Relaxed structures from a DFT study of the ligand transfer F* + AlCl(CH3)2 → CH3* + AlFCl(CH3), which hands CH3 to a top Al atom (originally bonded to 3 O and 3 F; already with 1 CH3 in place of as many F) on fluorinated α-Al2O3(0001), with 15.3 F per nm²

They can include metastable forms and reference structures, such as a clean host or a free molecule. Learned potentials proposed many of the starting structures, and made any amorphous part.

A slab (Al42CF41H3O42), relaxed in r2SCAN+rVV10 with the first 28 atoms held:
129
Lattice="12.5758 0 0 -6.2879 10.891 0 0 0 22.5" pbc="T T F"
F 10.91 0.639 6
F 1.387 1.123 6
F 3.873 1.349 6
F 6.419 2.195 6
F 9.472 2.679 6
F -0.618 2.905 6
F 1.928 3.751 6
F 4.981 4.235 6
F 7.466 4.461 6
F -2.563 5.307 6
F 0.489 5.791 6
F 2.975 6.017 6
F 5.521 6.863 6
F -4.002 7.347 6
F -1.516 7.573 6
F 1.03 8.419 6
F 4.082 8.903 6
F 6.568 9.129 6
F -3.462 9.975 6
F -0.409 10.459 6
F 2.077 10.684 6
Al 5.391 1.038 6.824
Al 0.899 2.593 6.824
Al 8.984 4.149 6.824
Al 4.492 5.705 6.824
Al 0.001 7.261 6.824
Al -4.491 8.817 6.824
Al 3.594 10.373 6.824
Al 2.694 0.519 7.153
Al 10.782 2.072 7.156
Al 6.289 3.63 7.152
Al 1.797 5.187 7.152
Al -2.695 6.743 7.151
Al 5.391 8.3 7.154
Al 0.899 9.854 7.151
O 4.281 0.077 8.063
O 6.779 0.558 8.064
O 9.607 0.923 8.067
O -0.212 1.631 8.076
O 2.284 2.112 8.068
O 5.113 2.481 8.064
O 7.875 3.187 8.066
O 10.373 3.665 8.068
O 0.619 4.034 8.069
O 3.38 4.743 8.066
O 5.88 5.222 8.065
O 8.707 5.59 8.063
O -1.109 6.301 8.062
O 1.389 6.78 8.065
O 4.215 7.147 8.064
O 6.974 7.856 8.064
O -3.103 8.334 8.061
O -0.276 8.703 8.064
O 2.482 9.412 8.063
O 4.98 9.895 8.071
O -4.768 10.262 8.069
Al 8.089 1.555 8.879
Al 3.593 3.11 8.878
Al -0.901 4.672 8.876
Al 7.189 6.223 8.877
Al 2.696 7.781 8.878
Al -1.798 9.334 8.875
Al -6.286 10.887 8.905
Al 5.39 1.036 9.421
Al 0.892 2.594 9.431
Al 8.986 4.14 9.43
Al 4.493 5.706 9.423
Al 0.002 7.263 9.421
Al -4.496 8.821 9.426
Al 3.594 10.375 9.427
O 8.357 0.111 10.236
O 3.869 1.668 10.235
O 6.692 2.042 10.237
O 9.2 2.51 10.25
O 2.201 3.594 10.248
O 4.702 4.074 10.241
O 7.465 4.779 10.241
O -2.285 5.157 10.229
O 0.214 5.629 10.236
O 2.972 6.335 10.238
O 5.801 6.705 10.236
O 8.298 7.187 10.237
O -1.518 7.891 10.236
O 1.309 8.261 10.239
O 3.806 8.739 10.236
O 6.56 9.457 10.237
O -3.173 9.815 10.225
O -0.68 10.294 10.235
O 11.183 0.486 10.264
O 1.105 0.973 10.264
O -0.618 3.217 10.272
Al 2.7 0.505 11.148
Al 10.796 2.05 11.215
Al 6.285 3.635 11.16
Al 1.798 5.193 11.158
Al -2.698 6.749 11.154
Al 5.398 8.302 11.15
Al 0.9 9.852 11.157
Al -0.022 0.044 11.532
Al 8.067 1.56 11.463
Al 3.593 3.109 11.471
Al -0.909 4.68 11.463
Al 7.187 6.223 11.471
Al 2.702 7.783 11.471
Al -1.79 9.334 11.468
F 7.042 0.401 12.301
F 9.555 1.23 12.322
F 2.585 1.94 12.316
F 5.106 2.801 12.309
F 7.589 3.025 12.31
F -1.979 3.555 12.292
F 0.603 4.395 12.323
F 3.098 4.571 12.315
F 6.156 5.071 12.308
F 8.703 5.912 12.305
F -1.387 6.148 12.302
F 1.673 6.631 12.308
F 4.215 7.454 12.299
F 6.705 7.69 12.306
F -2.826 8.186 12.303
F -0.278 9.015 12.305
F 2.213 9.251 12.307
F 5.246 9.706 12.305
F -4.732 10.504 12.259
F -2.266 10.804 12.298
C -0.386 1.507 12.889
H 0.362 2.291 12.946
H 0.009 0.714 13.54
H 11.334 1.812 13.484

A slab (Al43C3ClF41H9O42), relaxed in r2SCAN+rVV10 with the first 28 atoms held:
139
Lattice="12.5758 0 0 -6.2879 10.891 0 0 0 22.5" pbc="T T F"
F 10.91 0.639 6
F 1.387 1.123 6
F 3.873 1.349 6
F 6.419 2.195 6
F 9.472 2.679 6
F -0.618 2.905 6
F 1.928 3.751 6
F 4.981 4.235 6
F 7.466 4.461 6
F -2.563 5.307 6
F 0.489 5.791 6
F 2.975 6.017 6
F 5.521 6.863 6
F -4.002 7.347 6
F -1.516 7.573 6
F 1.03 8.419 6
F 4.082 8.903 6
F 6.568 9.129 6
F -3.462 9.975 6
F -0.409 10.459 6
F 2.077 10.684 6
Al 5.391 1.038 6.824
Al 0.899 2.593 6.824
Al 8.984 4.149 6.824
Al 4.492 5.705 6.824
Al 0.001 7.261 6.824
Al -4.491 8.817 6.824
Al 3.594 10.373 6.824
Al 2.694 0.519 7.152
Al 10.782 2.072 7.155
Al 6.29 3.63 7.152
Al 1.797 5.187 7.152
Al -2.695 6.742 7.151
Al 5.39 8.3 7.154
Al 0.9 9.854 7.152
O 4.281 0.076 8.063
O 6.778 0.557 8.065
O 9.606 0.923 8.066
O -0.213 1.631 8.074
O 2.285 2.112 8.067
O 5.112 2.48 8.064
O 7.875 3.187 8.066
O 10.373 3.665 8.068
O 0.619 4.034 8.069
O 3.38 4.743 8.065
O 5.88 5.222 8.065
O 8.707 5.59 8.063
O -1.109 6.301 8.061
O 1.389 6.779 8.064
O 4.215 7.146 8.065
O 6.974 7.856 8.064
O -3.104 8.335 8.063
O -0.275 8.704 8.065
O 2.483 9.412 8.063
O 4.981 9.895 8.07
O -4.767 10.263 8.07
Al 8.089 1.555 8.88
Al 3.592 3.112 8.876
Al -0.901 4.673 8.876
Al 7.189 6.223 8.878
Al 2.696 7.781 8.88
Al -1.797 9.334 8.876
Al -6.287 10.887 8.903
Al 5.393 1.035 9.42
Al 0.89 2.597 9.428
Al 8.986 4.139 9.43
Al 4.493 5.706 9.423
Al 0.004 7.263 9.422
Al -4.496 8.82 9.426
Al 3.593 10.374 9.427
O 8.356 0.111 10.235
O 3.87 1.663 10.237
O 6.692 2.042 10.236
O 2.202 3.592 10.248
O 4.702 4.072 10.24
O 7.465 4.779 10.24
O -2.285 5.157 10.229
O 0.214 5.629 10.236
O 2.973 6.333 10.239
O 5.802 6.704 10.236
O 8.298 7.187 10.238
O -1.52 7.89 10.233
O 1.313 8.26 10.236
O 3.808 8.739 10.235
O 6.561 9.458 10.237
O -3.171 9.817 10.231
O -0.685 10.298 10.242
O 11.182 0.486 10.264
O 1.102 0.974 10.257
O 9.2 2.51 10.25
O -0.619 3.217 10.272
Al 2.692 0.506 11.128
Al 10.795 2.052 11.216
Al 6.287 3.634 11.158
Al 1.798 5.194 11.161
Al -2.698 6.746 11.153
Al 5.398 8.301 11.152
Al 0.904 9.851 11.161
Al 12.548 0.044 11.53
Al 8.066 1.558 11.466
Al 3.593 3.109 11.47
Al -0.908 4.681 11.465
Al 7.186 6.223 11.473
Al 2.703 7.782 11.475
Al -1.782 9.326 11.471
F -4.732 10.508 12.248
F 7.037 0.399 12.297
F 9.556 1.229 12.322
F 2.582 1.931 12.305
F 5.107 2.794 12.304
F 7.589 3.025 12.309
F -1.979 3.555 12.292
F 0.604 4.393 12.322
F 3.097 4.567 12.317
F 6.154 5.069 12.306
F 8.702 5.911 12.305
F -1.387 6.149 12.3
F 1.674 6.629 12.308
F 4.218 7.451 12.298
F 6.708 7.691 12.306
F -2.826 8.185 12.302
F -0.266 8.994 12.284
F 2.219 9.253 12.304
F 5.247 9.706 12.306
F -2.282 10.789 12.337
C -0.385 1.507 12.887
H 0.364 2.29 12.944
H 0.01 0.711 13.537
H 11.337 1.812 13.485
H -4.2 8.932 14.4
H 4.352 2.395 14.721
H 2.597 2.364 14.965
H -5.192 10.194 15.137
Al -2.707 10.882 15.129
C -4.229 9.68 15.194
C 3.544 1.923 15.282
Cl -0.81 9.953 15.276
H -4.211 9.131 16.141
H 3.693 2.202 16.331

A slab (Al43C3ClF41H9O42), relaxed in r2SCAN+rVV10 with the first 28 atoms held:
139
Lattice="12.5758 0 0 -6.2879 10.891 0 0 0 22.5" pbc="T T F"
F 10.91 0.639 6
F 1.387 1.123 6
F 3.873 1.349 6
F 6.419 2.195 6
F 9.472 2.679 6
F -0.618 2.905 6
F 1.928 3.751 6
F 4.981 4.235 6
F 7.466 4.461 6
F -2.563 5.307 6
F 0.489 5.791 6
F 2.975 6.017 6
F 5.521 6.863 6
F -4.002 7.347 6
F -1.516 7.573 6
F 1.03 8.419 6
F 4.082 8.903 6
F 6.568 9.129 6
F -3.462 9.975 6
F -0.409 10.459 6
F 2.077 10.684 6
Al 5.391 1.038 6.824
Al 0.899 2.593 6.824
Al 8.984 4.149 6.824
Al 4.492 5.705 6.824
Al 0.001 7.261 6.824
Al -4.491 8.817 6.824
Al 3.594 10.373 6.824
Al 2.694 0.518 7.152
Al 10.782 2.072 7.155
Al 6.29 3.63 7.152
Al 1.797 5.187 7.152
Al -2.695 6.743 7.151
Al 5.39 8.3 7.154
Al 0.9 9.854 7.151
O 4.281 0.076 8.063
O 6.779 0.557 8.065
O 9.607 0.923 8.067
O -0.212 1.631 8.075
O 2.285 2.112 8.067
O 5.113 2.48 8.064
O 7.875 3.187 8.066
O 10.373 3.665 8.068
O 0.619 4.035 8.069
O 3.38 4.743 8.065
O 5.88 5.222 8.065
O 8.707 5.59 8.063
O -1.109 6.301 8.061
O 1.389 6.779 8.064
O 4.215 7.147 8.065
O 6.974 7.856 8.064
O -3.104 8.335 8.062
O -0.275 8.704 8.065
O 2.483 9.412 8.063
O 4.981 9.895 8.07
O -4.767 10.263 8.07
Al 8.09 1.555 8.88
Al 3.593 3.112 8.876
Al -0.901 4.673 8.876
Al 7.189 6.223 8.877
Al 2.696 7.781 8.88
Al -1.797 9.334 8.876
Al -6.287 10.887 8.904
Al 5.393 1.035 9.42
Al 0.89 2.596 9.429
Al 8.986 4.139 9.43
Al 4.493 5.706 9.423
Al 0.004 7.263 9.423
Al -4.497 8.819 9.426
Al 3.594 10.374 9.428
O 8.357 0.111 10.236
O 3.871 1.665 10.235
O 6.692 2.042 10.237
O 2.202 3.593 10.247
O 4.702 4.072 10.241
O 7.465 4.778 10.241
O -2.285 5.157 10.229
O 0.214 5.629 10.236
O 2.974 6.334 10.239
O 5.802 6.704 10.236
O 8.298 7.186 10.237
O -1.519 7.89 10.234
O 1.313 8.261 10.236
O 3.808 8.739 10.236
O 6.562 9.458 10.238
O -3.172 9.816 10.228
O -0.685 10.298 10.242
O 11.182 0.486 10.264
O 1.102 0.974 10.258
O 9.2 2.51 10.251
O -0.618 3.217 10.272
Al 2.694 0.506 11.127
Al 10.795 2.052 11.215
Al 6.286 3.633 11.161
Al 1.798 5.194 11.16
Al -2.698 6.746 11.153
Al 5.398 8.301 11.152
Al 0.903 9.851 11.161
Al -0.027 0.044 11.531
Al 8.066 1.558 11.466
Al 3.593 3.11 11.469
Al -0.908 4.682 11.464
Al 7.186 6.222 11.473
Al 2.704 7.783 11.475
Al -1.782 9.326 11.472
F 7.038 0.399 12.299
F 9.556 1.23 12.323
F 2.58 1.933 12.3
F 5.104 2.795 12.307
F 7.588 3.024 12.311
F -1.979 3.556 12.292
F 0.604 4.393 12.322
F 3.097 4.567 12.316
F 6.155 5.07 12.309
F 8.702 5.911 12.306
F -1.388 6.149 12.3
F 1.674 6.63 12.308
F 4.218 7.454 12.3
F 6.708 7.69 12.305
F -2.829 8.185 12.302
F -0.266 8.997 12.286
F 2.22 9.254 12.304
F 5.25 9.706 12.308
F -4.73 10.51 12.254
F -2.286 10.791 12.327
C -0.383 1.508 12.888
H 0.372 2.286 12.944
H 0.001 0.711 13.542
H 11.339 1.823 13.481
H -4.436 8.713 14.403
H 4.07 2.186 14.758
H 2.313 2.146 14.986
H -5.47 9.962 15.103
C -4.503 9.462 15.195
Al -2.985 10.672 15.164
C 3.259 1.713 15.316
Cl -1.084 9.746 15.28
H -4.51 8.914 16.143
H 3.394 1.999 16.364

A slab (Al43C3ClF41H9O42), relaxed in r2SCAN+rVV10 with the first 28 atoms held:
139
Lattice="12.5758 0 0 -6.2879 10.891 0 0 0 22.5" pbc="T T F"
F 10.91 0.639 6
F 1.387 1.123 6
F 3.873 1.349 6
F 6.419 2.195 6
F 9.472 2.679 6
F -0.618 2.905 6
F 1.928 3.751 6
F 4.981 4.235 6
F 7.466 4.461 6
F -2.563 5.307 6
F 0.489 5.791 6
F 2.975 6.017 6
F 5.521 6.863 6
F -4.002 7.347 6
F -1.516 7.573 6
F 1.03 8.419 6
F 4.082 8.903 6
F 6.568 9.129 6
F -3.462 9.975 6
F -0.409 10.459 6
F 2.077 10.684 6
Al 5.391 1.038 6.824
Al 0.899 2.593 6.824
Al 8.984 4.149 6.824
Al 4.492 5.705 6.824
Al 0.001 7.261 6.824
Al -4.491 8.817 6.824
Al 3.594 10.373 6.824
Al 2.693 0.519 7.153
Al 10.782 2.072 7.156
Al 6.289 3.63 7.152
Al 1.797 5.186 7.153
Al -2.695 6.742 7.151
Al 5.392 8.301 7.154
Al 0.9 9.855 7.151
O 4.281 0.077 8.062
O 6.78 0.557 8.065
O 9.606 0.922 8.067
O -0.212 1.63 8.075
O 2.284 2.112 8.067
O 5.113 2.481 8.065
O 7.874 3.187 8.066
O 10.373 3.665 8.068
O 0.619 4.035 8.068
O 3.38 4.743 8.066
O 5.879 5.222 8.066
O 8.707 5.59 8.063
O -1.109 6.301 8.061
O 1.389 6.781 8.066
O 4.216 7.148 8.065
O 6.975 7.855 8.063
O -3.103 8.334 8.061
O -0.275 8.704 8.065
O 2.482 9.411 8.064
O 4.98 9.894 8.072
O -4.768 10.262 8.069
Al 8.09 1.557 8.878
Al 3.591 3.11 8.879
Al -0.901 4.671 8.876
Al 7.19 6.223 8.878
Al 2.698 7.782 8.876
Al -1.799 9.334 8.873
Al -6.286 10.887 8.909
Al 5.389 1.038 9.42
Al 0.89 2.592 9.431
Al 8.987 4.139 9.431
Al 4.494 5.704 9.423
Al 0.002 7.263 9.422
Al -4.497 8.821 9.425
Al 3.597 10.376 9.427
O 8.358 0.105 10.24
O 3.868 1.668 10.236
O 6.692 2.04 10.238
O 9.2 2.508 10.247
O 2.201 3.592 10.247
O 4.702 4.073 10.242
O 7.465 4.779 10.241
O -2.285 5.159 10.227
O 0.213 5.629 10.233
O 2.971 6.334 10.235
O 5.801 6.705 10.236
O 8.298 7.186 10.237
O -1.518 7.892 10.236
O 1.311 8.265 10.247
O 3.801 8.741 10.244
O 6.561 9.456 10.235
O -3.174 9.815 10.225
O -0.683 10.295 10.233
O 11.184 0.485 10.262
O 1.106 0.973 10.263
O -0.619 3.218 10.271
Al 0.892 9.855 11.144
Al 2.698 0.506 11.151
Al 10.802 2.048 11.224
Al 6.285 3.634 11.162
Al 1.795 5.188 11.154
Al -2.698 6.748 11.154
Al 5.401 8.302 11.151
Al -0.024 0.043 11.538
Al 8.071 1.562 11.462
Al 3.594 3.109 11.473
Al -0.91 4.68 11.463
Al 7.188 6.223 11.473
Al 2.705 7.773 11.469
Al -1.795 9.334 11.465
F 7.048 0.392 12.297
F 9.555 1.227 12.315
F 2.588 1.94 12.317
F 5.107 2.8 12.31
F 7.588 3.023 12.311
F -1.988 3.562 12.288
F 0.602 4.393 12.321
F 3.097 4.574 12.312
F 6.156 5.071 12.309
F 8.704 5.911 12.304
F -1.384 6.151 12.3
F 1.661 6.628 12.294
F 4.214 7.448 12.298
F 6.706 7.689 12.306
F -2.825 8.185 12.304
F -0.276 9.01 12.296
F 5.243 9.702 12.297
F -4.732 10.505 12.26
F -2.264 10.803 12.299
F 2.201 9.232 12.354
C -0.39 1.513 12.879
H 0.384 2.27 12.944
H -0.042 0.704 13.539
H 11.338 1.838 13.475
H 3.28 7.136 14.736
H 1.531 6.875 14.843
H -0.462 9.743 14.795
H 6.647 0.412 14.949
Al 2.062 9.379 15.092
C 2.363 7.469 15.225
Cl 3.79 10.607 15.219
C 0.353 10.269 15.297
H 2.471 7.219 16.287
H 0.101 10.292 16.364

A slab (Al42C2F40H6O42), relaxed in r2SCAN+rVV10 with the first 28 atoms held:
132
Lattice="12.5758 0 0 -6.2879 10.891 0 0 0 22.5" pbc="T T F"
F 10.91 0.639 6
F 1.387 1.123 6
F 3.873 1.349 6
F 6.419 2.195 6
F 9.472 2.679 6
F -0.618 2.905 6
F 1.928 3.751 6
F 4.981 4.235 6
F 7.466 4.461 6
F -2.563 5.307 6
F 0.489 5.791 6
F 2.975 6.017 6
F 5.521 6.863 6
F -4.002 7.347 6
F -1.516 7.573 6
F 1.03 8.419 6
F 4.082 8.903 6
F 6.568 9.129 6
F -3.462 9.975 6
F -0.409 10.459 6
F 2.077 10.684 6
Al 5.391 1.038 6.824
Al 0.899 2.593 6.824
Al 8.984 4.149 6.824
Al 4.492 5.705 6.824
Al 0.001 7.261 6.824
Al -4.491 8.817 6.824
Al 3.594 10.373 6.824
Al 6.288 3.636 7.145
Al 1.802 5.188 7.146
Al -2.699 6.743 7.147
Al 0.898 9.849 7.146
Al 2.672 0.51 7.16
Al 10.801 2.056 7.159
Al 5.396 8.32 7.169
O 9.576 0.933 8.045
O 2.314 2.132 8.046
O 6.983 7.829 8.04
O 4.281 0.077 8.072
O 6.769 0.548 8.071
O -0.197 1.633 8.087
O 5.127 2.483 8.064
O 7.869 3.19 8.069
O 10.37 3.66 8.079
O 0.633 4.049 8.056
O 3.387 4.754 8.063
O 5.88 5.219 8.069
O 8.708 5.583 8.073
O -1.114 6.298 8.071
O 1.384 6.783 8.07
O 4.216 7.149 8.071
O -3.098 8.32 8.061
O -0.283 8.705 8.075
O 2.466 9.412 8.067
O 4.969 9.9 8.09
O -4.769 10.251 8.084
Al 8.074 1.552 8.851
Al 3.611 3.131 8.864
Al -0.883 4.665 8.859
Al 7.179 6.226 8.883
Al 2.698 7.784 8.876
Al -1.814 9.327 8.871
Al -6.28 10.876 9.137
Al 5.4 1.033 9.408
Al 0.939 2.572 9.388
Al 8.965 4.164 9.411
Al 4.501 5.724 9.432
Al -0.007 7.26 9.43
Al -4.526 8.803 9.408
Al 3.599 10.371 9.407
O 11.119 0.516 10.207
O 1.159 1.006 10.227
O 3.902 1.685 10.222
O 6.694 2.036 10.246
O -0.581 3.227 10.207
O 2.221 3.604 10.233
O 4.71 4.082 10.249
O 2.967 6.336 10.24
O 8.305 7.166 10.24
O 3.787 8.749 10.248
O 6.582 9.382 10.214
O -3.202 9.806 10.222
O 8.345 0.108 10.253
O 9.171 2.514 10.251
O 7.459 4.774 10.251
O -2.289 5.111 10.267
O 0.207 5.626 10.251
O 5.799 6.714 10.252
O -1.527 7.881 10.262
O 1.288 8.259 10.259
O -0.715 10.311 10.279
Al 10.797 2.069 10.898
Al 2.678 0.566 10.979
Al 6.29 3.639 11.164
Al 1.803 5.185 11.152
Al -2.709 6.714 11.167
Al 5.423 8.415 11.154
Al 0.872 9.837 11.167
Al 8.065 1.537 11.446
Al 3.591 3.11 11.469
Al -0.888 4.635 11.466
Al 7.156 6.255 11.476
Al 2.713 7.771 11.468
Al -1.853 9.33 11.476
F 7.087 0.396 12.345
F 9.677 1.121 12.336
F 2.55 1.912 12.264
F 5.108 2.79 12.311
F 7.627 2.989 12.323
F -1.804 3.307 12.26
F 0.622 4.337 12.308
F 3.1 4.562 12.324
F 6.169 5.061 12.326
F 8.669 5.904 12.32
F -1.418 6.059 12.345
F 1.677 6.617 12.313
F 4.223 7.466 12.299
F 6.69 7.732 12.33
F -2.838 8.144 12.324
F -0.339 9.072 12.346
F 2.19 9.233 12.324
F -2.567 10.725 12.325
F 5.053 9.751 12.394
H 0.185 1.613 12.73
Al 10.802 0.081 13.533
C -0.245 1.264 13.675
H 0.568 0.7 14.149
H -0.415 2.151 14.287
H 2.327 10.643 14.809
C 3.361 10.312 14.933
H 3.34 9.219 14.95
H 3.693 10.647 15.918
